Simulation summary

hybrid DFT (HSE06) predicts that Cu2Mn2P4Sr3 (space group P-3m1, No. 164) has a calculated least direct gap of 1.51 eV. hybrid DFT (HSE06) predicts that C11H11NO6 (space group P-1, No. 2) has a calculated least direct gap of 4.23 eV and a calculated band gap with spin-orbit coupling of 4.13 eV. hybrid DFT (HSE06) predicts that BaCaO6Zr2 (space group Imm2, No. 44) has a calculated least direct gap of 5.31 eV and a calculated band gap with spin-orbit coupling of 5.24 eV. r²SCAN+rVV10 gives Ba2BiInO (space group P21/m, No. 11) a calculated least direct gap of 0.47 eV and a calculated band gap with spin-orbit coupling of 0.25 eV.